Compound, Functional, Result
"In substituting for Si in plane 4 (site 4, 4 Si neighbors) at the a-Ti₀.₅₀Si₀.₅₀/Si interface, sample 2", "PET-MAD (a learned potential, unrelaxed)", E_seg relative to the bulk -0.3 eV
chemisorbed oxygen on Mo(110) dosed at 450 K with 10 L of O₂, PET-MAD (a learned potential), incremental adsorption energy per atom for the last O atoms -4.24 eV; ⟨E_ads(O)⟩ -4.76 eV
"Al for Ge in plane 5 (site 3, with 3 Ge and 1 Si as neighbours) at a contact of amorphous Ti0.50(Si,Ge)0.50 on Si0.5Ge0.5, sample 9", a tunnelling model on HSE06+SOC, log10 of the specific contact resistance in Ω cm² -9.37
"Pt hopping along Si⁴⁺-O-Si⁴⁺ in amorphous SiO2, model A (across 4: Si-O-Si 124°) at +5.0% strain", PET-MAD (a learned potential), net energy change on hopping 0.575 eV; migration barrier 0.72 eV
"O–Si(IV)–O hopping pathway for gallium at the interface between Si(001) and SiO₂ (structure B, around site no. 4, Si–O–Si bridges of 125° and 131°)", "r2SCAN (VASP, on a learned potential's structure)", "defect formation energy E_form, taking the atom in crystalline silicon as the reference 2.65 eV; net energy change on hopping 1.28 eV"
"Ga substituting for Si in the film (site 1, 2 Ge and 2 Si neighbors) of the amorphous Ti₀.₅₀(Si,Ge)0.50/Si₀.₅Ge₀.₅ contact (sample 11)", "PET-MAD (a learned potential, unrelaxed)", E_seg relative to the bulk -0.076 eV
Ru Σ7(0001) twist GB + 2 vacancies (large-volume site and small-volume site), "r2SCAN (our DFT code, relaxing)", GB segregation energy E_seg per defect -1.11 eV; grain boundary excess energy 2.47 J/m²; excess volume ΔV/A 0.530 Å; resistance-area product 0.7182 fΩ m²
"a Σ3(112) grain boundary in Cu with its roomy atom taken out, in a 2-fold cell", "LDA (VASP, on a learned potential's structure)", GB segregation energy E_seg per defect -0.168 eV; grain boundary excess energy 1.33 J/m²